First-principles data

Cs2H6Si (Fm-3m), (110) face, slab thickness = 8.9 Å by HSE06 → calculated band gap 3.21 eV
Cu3Sn, film with its surfaces parallel to the (001) planes, ≈10 Å thick, Sn → In substitution at the outermost Sn sites by PBEsol → calculated band gap 0.00 eV
CuOSSc (R-3m) by HSE06 → calculated widest gap near the Fermi level 2.320 eV, calculated gap between filled and empty levels 2.320 eV
barium manganese fluoride (Cmc2_1), (010) face, slab thickness = 22.6 Å by r2SCAN+rVV10 (remark: not the ground state) → ionization potential 4.21 eV
RaB2SnO6 (R-3), Zr substituting for Sn, 1 in 7 by PET-MAD-S 1.6 (machine-learned potential) → substitution energy -5.68 eV
LiNi2Si (Fm-3m), (110) face, slab thickness = 5.8 Å by r2SCAN → surface energy 1.44 J/m²
Sr2Ni3AuSb4 (C222), As substituting for Sb (site 1 of 3), 1 in 12 by MS-B86bl → density of states within about 0.4 eV of the Fermi level 0.488 states/eV per atom
AsPd2Te (P-6m2), (11-20) face, slab thickness = 4.0 Å by HSEsol (remark: doubtful) → work function 4.84 eV
Cu3SbS4 (Pmn21) by optB88-vdW → density of states within about 0.4 eV of the Fermi level 0.275 states/eV per atom
MoTa (P4/nmm), (100) face, slab thickness = 4.8 Å by HSE06 (remark: doubtful: it includes the strain energy of another functional's geometry) → surface energy 3.50 J/m²
AlAs3B2 (P3m1), neutral As on the Al site (As_{Al}), simulation box of 54 atoms by r2SCAN → mean outward shift of the defect site's first shell of neighbours 0.135 Å, largest shift of a host atom 0.277 Å
NTaTi3 (Pm-3m) by r2SCAN → density of states within about 0.4 eV of the Fermi level 0.591 states/eV per atom